1. Li2ScBS4 (#82): MACE-MPA-0+D3(BJ) (machine-learned potential) (remark: without LO-TO splitting) ω_max(Γ) 586 cm^-1